First-principles data

HfZrO4 (Cmmm), W on Zr's site, with the pure elements as reservoirs | HSE06 hybrid DFT (remark: a hybrid suits this metal reservoir poorly; not checked against measurements) | E_form at the VBM (q = -3): 20.66 eV